DFT results

r²SCAN gives SnSi$_{6}$C in No. 6 (-0.75% biaxial strain in the (100) plane) a unit-cell parameter a of 6.140 angstrom, a lattice parameter b of 3.649 angstrom, a c-axis lattice parameter of 6.551 angstrom, a ρ of 3.386 g/cm³, an average distance from each atom to its closest neighbor of 2.157 angstrom and a shortest bond length from Sn to its first coordination sphere of 2.538 angstrom.
HSE12s predicts that SrGa$_{4}$ in No. 69 (remark: doubtful) has an average DOS within approximately ±0.4 eV of the Fermi level of 0.180 states/eV per atom.
rMS-RPBEl predicts that Ti$_{6}$Ga$_{2}$C in No. 123 (+1% uniaxial strain along [001]) has an average DOS within approximately ±0.2 eV of the Fermi level of 0.970 states/eV per atom.
HSE06+D3 predicts that CaClI in C2/m has a shortest bond length from Ca to its first coordination sphere of 2.747 angstrom and a maximum distance from Ca to its first-shell neighbors of 2.755 angstrom.